molybdenum (110) (clean starting surface, added hydrogen coverage 4.8 nm⁻²), recoil ejection of Mo from the surface, kick along the outward normal to the Mo atom, which has 10 Mo-Mo and 2 Mo-H bonds to the surface and lies 1.10 Å below the highest atom, 0.84 nm² cell at 0 K, one trajectory after a recoil of 8.122 eV; r²SCAN molecular dynamics; magnetisation integrated within the Mo's atomic spheres at t = 139.39 fs: 4.45 μ_B; magnetisation integrated within the Mo's atomic spheres at t = 181.19 fs: 4.53 μ_B